Within B3LYP-D4/C-PCM with 12 explicit outer waters, Ti(H2PO4)2(OH)3(H2O)⁻ (aq) (octahedral, singlet, ligand bound by 2 phosphoryl O, protonated at phosphoryl O ×4; ligand, in any protonation state: phosphate) is found to have a mean Ti–O_phosphoryl distance of 2.058 Å, a mean titanium–oxygen distance for coordinated OH⁻ of 1.870 Å, a Ti–water bond distance (avg.) of 2.137 Å, a number of H-bonds donated to outer-shell waters of 6 and a number of hydrogen bonds donated to the solute by outer-shell water molecules of 9.